Calculations on an O vacancy near the interface of SiO2 on the polar faces of 4H-SiC (model 3) (0.7 Å into the amorphous SiO2 from interface 1, the Si face, (0001), of 4H-SiC against SiO2, total charge 0, reaction: among the atoms of Si-Si + H2, a step that breaks H-H and forms Si-H and Si-H) with r2SCAN meta-GGA (remark: one path at one site in one model; not checked against measurements) yield an EIS relative to neutral site + H2(g) of -0.02 eV and a final-state energy relative to the isolated neutral site and gas-phase H2 of -2.00 eV.
Calculations on a near-interface O vacancy at SiO2 on fully relaxed Si0.25Ge0.75(001) (5.4 Å into the amorphous SiO2 from interface 1, total charge 0, reaction: Si-Si + H2 → Si-H + H-Si) with RPBE (remark: one path at one site in one model; may include a change elsewhere in the stack; not checked against measurements) yield an EIS relative to neutral site + H2(g) of 0.49 eV, an energy of the transition state with respect to the neutral site plus free H2 of 2.60 eV and a final-state energy relative to the isolated neutral site and gas-phase H2 of -0.39 eV.